First-principles data

r2SCAN+rVV10//PBE0-D3(BJ) run on gas-phase reaction BHF2 → BF + HF (remark: the same calculation in ωB97M-V missed its lab check on main-group barriers) finished: Eyring activation enthalpy at 298 K (single step) = 412.2 kJ/mol
CCSD(T)//ωB97M-V run on gas-phase reaction InI3 + H2O → InI2(OH) + HI (remark: not checked against measurements; the saddle lies below the separated products; the barrier from the reactants' complex may be much higher) finished: enthalpy of activation at 298 K (one step, relative to separated reactants) = 81.9 kJ/mol
ωB97M(2)//PBE0-D3(BJ) run on gas-phase reaction SiH3Me + NH3 → SiH3(NH2) + CH4 (remark: not checked against measurements; the barrier from the reactants' complex may be much higher) finished: enthalpy of activation at 298 K (one step, relative to separated reactants) = 212.5 kJ/mol
r2SCAN-D4//ωB97X-D3(BJ) run on gas-phase reaction Hf(CH3O)3Cp + HOSiH2OSiH2OH → Hf(OSiH2OSiH2OH)(CH3O)2Cp + CH3OH, second reactant: a molecular model of a pair of neighbouring silanols; surface modeled: silica (remark: not checked against measurements; the saddle lies below the separated products; a proton relay through the neighboring OH wasn't searched, and can be far lower) finished: enthalpic barrier at 298 K from infinitely separated reactants along the singlet reaction path = -64.0 kJ/mol